Computed values

Calculations on the reaction O-H* + NiCp2 → O-Ni(C5H5)* + CpH (NiCp2 = bis(cyclopentadienyl)nickel) on SiOCH, modeled as methylated amorphous SiO$_{2}$ with 2.8 Si-CH$_{3}$ and 1.4 OH per nm² (1.45 nm² cell) with optB88-vdW//r2SCAN+rVV10 (remark: r2SCAN+rVV10 missed its lab check on barriers; one patch of a glass that a learned potential made; the slab may have a lower form) yield an activation barrier (from the adsorbed state) of 0.83 eV and a transition-state energy (relative to the separated reactants) of 0.04 eV.
With ωB97M-V//r2SCAN+rVV10, we obtain for H2O adsorbed on a full inhibitor layer of iodoethane (bound by EtI → C2H5* + I*; 1.7 per nm²) on OH-terminated amorphous HfO$_{2}$ (6.7 OH nm⁻²) (1.19 nm² cell) (remark: r2SCAN+rVV10 missed its lab check on layers' densities and losses; one patch of a glass that a learned potential made) a molecular adsorption energy (negative if bound) of -0.80 eV.
With transition-state theory on r2SCAN+rVV10, we obtain for the reaction [C8H18O3P]* + Ru(tmm)(CO)3 → [C8H18O3P]Ru(tmm)(CO)2* + CO (Ru(tmm)(CO)3 = tricarbonyl(trimethylenemethane)ruthenium) at a full inhibitor layer of octylphosphonic acid (bound by OctPO3H2 → PC8H18O3* + ½ H2; 5.7 per nm²), less one molecule per cell, on bare Ru(0001) slab (1.57 nm² cell, gas at 10 Pa) (remark: not checked against measurements; from a constrained structure, not a true saddle; the final products' energy is unknown; the reference layer relaxed to a lower form; with estimated vibrations) a log10 of the net rate per site in s⁻¹, ignoring competing reactions (150 °C) of -51.4, a log10 of the net rate per site in s⁻¹, ignoring competing reactions (250 °C) of -41.8 and a log10 of the net rate per site in s⁻¹, ignoring competing reactions (350 °C) of -35.3.
Calculations on HfCl4 adsorbed on a full inhibitor layer of butylsilane (bound by SiH3(nBu) → SiC4H11* + ½ H2; 4.7 per nm²), less one molecule per cell, on bare W(110) slab (1.48 nm² cell, gas at 10 Pa) with transition-state theory on r2SCAN+rVV10 (remark: not checked against measurements; the reference layer relaxed to a lower form; with estimated vibrations) yield a log10 of the equilibrium fractional coverage by the intact molecule, ignoring reactions (250 °C) of -7.2.
With r2SCAN+rVV10, we obtain for tricarbonyl(trimethylenemethane)ruthenium adsorbed on a full inhibitor layer of pyridine (bound by pyridine → C5H4N* + H*; 2.0 per nm²) on OH-terminated a-MoO$_{3}$ (4.1 OH/nm²) as a model for molybdenum native oxide (1.46 nm² cell) (remark: not checked against measurements; a structure isn't fully relaxed; one patch of a glass that a learned potential made) a molecular adsorption energy (negative if bound) of -0.89 eV.
Calculations on the reaction GaCl3 → GaCl2* + Cl* at a full inhibitor layer of butanethiol (bound by BuSH → C4H9S* + ½ H2; 5.6 per nm²), less one molecule per cell, on pristine (100) surface of TiN (1.78 nm² cell, gas at 10 Pa) with transition-state theory on r2SCAN+rVV10 (remark: not checked against measurements; from a constrained structure, not a true saddle; other bonds change too; the reference layer relaxed to a lower form; the top may be a constrained point on the way into the layer; with estimated vibrations) yield a log10 of the prefactor of the reaction from the adsorbed state in s⁻¹ (250 °C) of 12.1 and a log10 of the rate constant of the reaction from the adsorbed state in s⁻¹ (250 °C) of 6.1.
With rev-vdW-DF2//r2SCAN+rVV10, we obtain for the reaction O-H* + TiCl4 → O-TiCl3* + HCl at a full inhibitor layer of (dimethylamino)trimethylsilane (bound by SiMe3(NMe2) + H* → SiC3H9* + C2H7N; 3.4 per nm²), less one molecule per cell, on OH-terminated amorphous TiO$_{2}$ (4.1 OH nm⁻²) (1.46 nm² cell) (remark: not checked against measurements; one patch of a glass that a learned potential made) a transition-state energy (relative to the separated reactants) of -0.02 eV, an activation barrier (from the adsorbed state) of 0.66 eV, a shift of the transition-state energy by the inhibitor (inhibited less uninhibited surface, each at its best site) of 0.79 eV, a reaction energy (from the separated reactants to the adsorbed products) of -0.60 eV and a reaction energy (from the separated reactants to the separated products) of -0.31 eV.
Calculations on WF6 adsorbed on a full inhibitor layer of (dimethylamino)trimethylsilane (bound by SiMe3(NMe2) + H* → SiC3H9* + C2H7N; 2.7 per nm²) on OH-terminated amorphous Al$_{2}$O$_{3}$ (7.2 OH nm⁻²) (1.11 nm² cell) with r2SCAN+rVV10 (remark: not checked against measurements; one patch of a glass that a learned potential made; the slab has a lower form) yield a molecular adsorption energy (negative if bound) of -0.46 eV.
With transition-state theory on r2SCAN+rVV10, we obtain for the reaction [C6H6N]* + Ru(acac)2(CO)2 → acac* + [C6H6N]Ru(acac)(CO)2 (Ru(acac)2(CO)2 = bis(acetylacetonato)dicarbonylruthenium) at a full inhibitor layer of aniline (bound by aniline → C6H6N* + ½ H2; 5.4 per nm²), less one molecule per cell, on bare Cu(111) slab (1.48 nm² cell, gas at 10 Pa) (remark: not checked against measurements; a surface atom is drawn up, over an unknown barrier; an inhibitor lifts off the surface, over an unknown barrier; from a constrained structure, not a true saddle; with estimated vibrations) a Arrhenius activation energy of the reaction from the adsorbed state (250 °C) of 3.11 eV, a log10 of the prefactor of the reaction from the adsorbed state in s⁻¹ (250 °C) of 12.8, a log10 of the rate constant of the reaction from the adsorbed state in s⁻¹ (250 °C) of -17.2 and a log10 of the reaction probability per collision (250 °C) of -31.6.
Calculations on the reaction HfCpCl3 → C5H4Cl3Hf* + H* (by C-H scission, with the H going to the surface's N; HfCpCl3 = trichloro(cyclopentadienyl)hafnium) on uncovered cubic TaN(100) in a distorted form (1.54 nm² cell) with rev-vdW-DF2//r2SCAN+rVV10 (remark: r2SCAN+rVV10 missed its lab check on barriers; a structure isn't fully relaxed; its electronic state is in doubt; the ideal slab's distortion is peculiar to this cell) yield an activation barrier (from the adsorbed state) of 1.30 eV and a transition-state energy (relative to the separated reactants) of -1.83 eV.
Calculations on the reaction Mo(CO)6 → Mo(CO)5* + CO* at a full inhibitor layer of trimethylamine (bound by NMe3 → C3H8N* + ½ H2; 3.3 per nm²) on bare Mo(110) (1.54 nm² cell, gas at 10 Pa) with transition-state theory on r2SCAN+rVV10 (remark: not checked against measurements; from a constrained structure, not a true saddle; the rate leaves out the wait in a deeper state, so may be far too fast; the top may be a constrained point on the way into the layer; the top may be too high; with estimated vibrations) yield a log10 of the net rate per site in s⁻¹, ignoring competing reactions (150 °C) of 4.0, a log10 of the net rate per site in s⁻¹, ignoring competing reactions (250 °C) of 3.0 and a log10 of the net rate per site in s⁻¹, ignoring competing reactions (350 °C) of 2.0.